Calculated properties

Crystal, System, Method, Remark, Result
amorphous Ga-Zn-O with Ga:Zn = 5:1, "Ga atom (bonded to 4 O; 2.86 Å from the defect) at interstitial H (charge -1; as H on metal; nearest metals Ga at 1.5 Å, Ga at 2.5 Å, Ga at 2.8 Å, Ga at 2.9 Å and Ga at 2.9 Å)", r²SCAN, such values missed their lab check; a learned potential made the glass; usually not the lowest form at this charge; includes a lasting rearrangement of the glass, ⁷¹Ga quadrupole coupling C_Q (eQV_zz/h) 11.9 MHz; EFG asymmetry parameter η 0.81
amorphous In-Ga oxide (In:Ga = 1:5), "Ga atom (bonded to 4 O; 3.97 Å from the defect) at an O vacancy (charge 0; the missing O was bonded to 2 In and 2 Ga; nearest metals Ga at 1.0 Å, Ga at 2.2 Å, In at 2.2 Å, In at 2.8 Å and Ga at 3.2 Å)", HSE06 on r²SCAN geometries, such values missed their lab check; a learned potential made the glass, ⁷¹Ga quadrupole coupling C_Q (eQV_zz/h) 23.5 MHz
amorphous In-Ga-O with In:Ga = 1:2, "Ga atom (with a share of the trapped electrons; neighbours O at 1.87, 1.88 and 1.90 Å; nearest metal In at 2.51 Å; 2.92 Å from the defect) at an O vacancy holding one H (charge -1; as H on metal; the missing O was bonded to 3 Ga; nearest metals Ga at 1.6 Å, Ga at 2.1 Å, Ga at 2.9 Å, In at 3.1 Å and In at 3.4 Å)", LAK on r²SCAN geometries, "such values missed their lab check; a learned potential made the glass; metals trap two of the electrons, and in HSE06 such forms are almost never as stable as charge +1; includes a lasting rearrangement of the glass; the sign means little, as η is near 1", ⁷¹Ga quadrupole coupling C_Q (eQV_zz/h) -15.3 MHz; EFG asymmetry parameter η 0.97